First-principles data

According to r2SCAN+U, O3-NaCoO2 in R-3m (at 600 K) has a lattice thermal conductivity of 17 W/(m K), an isotopically pure lattice thermal conductivity of 17 W/(m K), a lattice thermal conductivity in 100 nm grains of 14 W/(m K), a lattice thermal diffusivity of 4.2 mm²/s, an isochoric heat capacity of 4.08 MJ/(m³ K) and a heat capacity weighted anharmonic linewidth percent of frequency of 1.9.

According to r2SCAN meta-GGA, Ta6S in P-1, triclinic (600 K) (remark: metallic, and in good metals electrons carry most of the heat; the lattice part leaves out scattering by electrons, so may be too high) has a lattice thermal conductivity (a) of 3.6 W/(m K), a lattice thermal conductivity (b) of 3.6 W/(m K) and a lattice thermal conductivity (c) of 3.2 W/(m K).